Calculated properties

We ran r²SCAN+rVV10 on AlMeCl2 adsorbed on bare TiN(100) (coverage 0.86 per nm², intact) and found that its shortest bond from adsorbate Cl to surface Ti is 2.65 Å, its shortest bond from adsorbate Al to surface N is 1.89 Å, its largest change in Al-Cl bond length on adsorption is 0.114 Å, its largest change in Al-C bond length on adsorption is 0.027 Å and its largest change in C-H bond length on adsorption is 0.005 Å.